- SnPb3I8 (space group P-3m1): DFT (LDA) (remark: doubtful) m_h* (harmonic average over directions) 0.600 m0
- SiSn (space group No. 12): HSE06@PBE computed E_gap 0.91 eV
- WC-type NbN (space group P-6m2), (11-20) surface, 8.9 Å film: DFT (r2SCAN) (remark: doubtful: it includes the strain energy of another functional's geometry) γ_surf 3.17 J/m²
- InAl2As3 (space group No. 156), (11-20) facet, slab thickness = 6.2 Å: HSE06@PBE computed E_gap 1.04 eV
- Zr2CSn MAX phase: DFT (PBE) DOS within ~0.4 eV of E_F 0.390 states/eV per atom
- Au5CuSn6 (space group R-3): PET-OMAD-S (machine-learned potential) ΔH_f -0.18 eV/atom
- NiRu (space group No. 123): DFT (PBEsol) mean atomic volume 11.9 Å3/atom
- SrZrO2 (space group No. 160): DFT (PBEsol) (remark: doubtful) mean clamped-ion dielectric constant 17.18, mean long-wavelength refractive index 4.145